First-principles data

PBEsol ΔSCF on r²SCAN+rVV10 geometries predicts that a surface In atom (bonded to 3 O; 1.3 Å below the adsorbate-free surface's top heavy atom) beside reacted Si2H6 (split into H3OSi (with O from the slab, with no bond to the surface) and SiH3 (on O)) on pristine am-InGaZnO4 surface (coverage = 0.86/nm2) (remark: its lab check passed, but had no case like this; one small patch, and a learned potential made the glass; other products may be lower) has an EB(In 3d5/2) − EB(substrate In 3d5/2) of -0.17 eV.